PBEsol gives Pt4AlGa7 (P-43m) a volume of 17.2 Å³ per atom.
PET-OMAD-S (machine-learned potential) gives N substituting for C (next to 6 Nb) in TiNb3Al2C2 (P3m1) (1 in 8) a substitution energy of -1.05 eV.
PBEsol gives the (100) surface plane of FeB-type TiSi (t_film = 6.5 Å) (remark: doubtful) a density of states within about 0.2 eV of the Fermi level of 0.593 states/eV per atom.
LDA gives a (110) film of MnGa (film thickness ~9 Å, {100}-oriented with respect to the parent cubic axes) a density of states within about 0.2 eV of the Fermi level of 0.657 states/eV per atom, a spin polarisation near the Fermi level of -7.87 % and a largest spin moment on one atom of 2.453 μB.
LDA gives rhombohedral MgScGaO4 (R3m) a lattice constant a of 3.269 Å, a lattice constant c of 24.80 Å, a density of 4.407 g/cm³, a mean distance to the nearest neighbour of 1.952 Å and a mean distance from Ga to its 5 nearest neighbours of 1.906 Å.
PBE predicts that the (110) surface plane of orthorhombic BaFe2S3 (Cmcm) (t_film = 20.3 Å) (remark: doubtful) has a density of states within about 0.2 eV of the Fermi level of 0.589 states/eV per atom.
PBE+D3(BJ) predicts that the (100) surface of Li2AgSb (Cmcm) (8.1 Å film) (remark: doubtful: it includes the strain energy of another functional's geometry) has a surface energy of 0.71 J/m².
PBEsol gives monoclinic LiAsSe2 (C2/m) a formation energy of -0.55 eV per atom.